{"formula": "Ti segregated at the fcc Rh Σ5 (210)[001] symmetric tilt GB", "case": "GB solute coverage = 1.24 atoms nm⁻²", "xc": "GGA-PBEsol", "remark": "the same calculation in r2SCAN missed its lab check", "segregation energy at the most favorable segregation site, referenced to the lowest-energy bulk Rh site (negative means segregation is favorable) [eV]": -0.08}